Calculated properties

Task: estimate the DFT-r2SCAN result for Cr2Si2O7 (C2/m, No. 12) (remark: not the ground state).
Answer: a 6.167 Å, lattice constant b 8.246 Å and unit-cell edge length c 4.617 Å